{"compound": "O vacancy decorated with 2 H near the interface of Al2O3 on an As-terminated In0.5Ga0.5As(001) substrate", "system": "depth 1.0 Å into a-Al2O3 above interface 1, the upper In0.5Ga0.5As(001) face with As termination", "method": "HSE06", "remark": "one site in one model; this method missed its lab check", "one third of the trace of the 75As hyperfine tensor A, atom with the most spin, charge state -1 [MHz]": 212.0}